DFT results

Ba2AsVO6 in P4/mmm; PET-OMat-S (machine-learned potential); G_Hill: 88.93 GPa; aggregate Young's modulus Y (VRH): 217.0 GPa; C11: 244.9 GPa; C12: 93.25 GPa; C13: 71.03 GPa; C33: 209.1 GPa
CdZn2HgSe2Te2 in Cmm2; SevenNet-0+D3(BJ) (machine-learned potential); G_Hill: 11.72 GPa; aggregate Young's modulus Y (VRH): 32.57 GPa; Poisson's ratio from the Hill-averaged bulk and shear moduli: 0.390; longitudinal wave speed c_L in a polycrystal: 3.229 km/s; transverse elastic wave velocity in the polycrystal: 1.372 km/s; Debye characteristic temperature from elastic data: 151.0 K